Q: What does DFT (r2SCAN) give for orthorhombic C<sub>2</sub>N<sub>2</sub>OSi<sub>4</sub> [No. 62]?
A: The bulk modulus is 124 GPa.